- Cu2SiTe2Se (No. 36): DFT (r2SCAN) average volume per atom 24.1 A^3/atom
- ThSiC2 (No. 61): DFT (r2SCAN) average volume per atom 14.1 A^3/atom
- Ga3SeS2 (No. 63): hybrid DFT (HSE06) average volume per atom 25.6 A^3/atom
- Ba3Sr2Sc4NbO13 (No. 123): DFT (r2SCAN) rigidity modulus 67 GPa, E-modulus 171 GPa
- Ac3VO7 (No. 173): DFT (r2SCAN) ρ_calc 7.73 g/cm³, energy of cohesion 6.61 eV/atom
- Na2Pt2CuAg (No. 12): DFT (r2SCAN) formation energy -0.24 eV/atom
- RbBa3BiZn2Ge3O14 (No. 4): DFT (r2SCAN) bulk modulus 67 GPa
- ScZrNi6 (P-6m2), (11-20) surface: DFT (r2SCAN) surface energy σ 2.23 J/m2
- Li2SnO3 (lithium stannate) (No. 12), (131) surface plane: DFT (r2SCAN) surface energy σ 0.95 J/m2
- LiC32O4N2H33 (No. 1): evGW0 calculated E_gap 4.82 eV
- Cu3VTe4 (copper vanadium telluride) (No. 111): r²SCAN+rVV10 average volume per atom 24.6 A^3/atom
- As2S9 (No. 150): r²SCAN+rVV10 average volume per atom 42.1 A^3/atom
- Y2Sc3RuSn2 (P4/mmm): DFT (r2SCAN) formation energy -0.76 eV/atom
- KBaZrSbO6 (No. 129): DFT (r2SCAN) ρ_calc 5.87 g/cm³, signed distance to the hull of all other phases (positive above) -39 meV/atom, energy of cohesion 5.55 eV/atom
- In2O(NH)(OH)Cl (P21): HSE06+D3 formation energy -0.96 eV/atom
- Mn2Fe3Si3 (Cmcm): DFT (r2SCAN) ρ_calc 6.31 g/cm³, signed distance to the hull of all other phases (positive above) 3 meV/atom, energy of cohesion 4.64 eV/atom, N(E_F) 0.46 per eV per atom